Calculated properties

| Formula | Case | Theory | N-H bond length in the transition state (breaking bond) [angstrom] | Imaginary frequency of the transition state (magnitude, rigid slab) [cm^-1] | q_Bader(ads) at the TS [e] | Zero-point energy correction to the forward activation energy [eV] |
|---|---|---|---|---|---|---|
| N2H4* dissociation to NH2NH* + H* on F/Mo(321) with 10.8 F atoms/nm² | cell cross-section 1.11 nm^2 | rev-vdW-DF2 | 1.33 | 1125 | -0.15 | -0.16 |
| surface reaction NH3_ads → NH2_ads + H_ads on Rh(111) with 11.9 × 10¹⁴ cm⁻² of preadsorbed O | surface cell area 1.01 nm² | rev-vdW-DF2 | 1.82 | 442 | -0.08 | -0.28 |